First-principles data

| compound | case | method | remark | calculated width of the largest electronic gap close to EF [eV] | expt. |
|---|---|---|---|---|---|
| herzenbergite (SnS) | Re dopant on a Sn site, 1 in 16 | AM05 | doubtful | 0.362 | undoped SnS (orthorhombic, Pnma): band gap 1.08 eV (single crystal, 300 K, indirect, optical absorption) |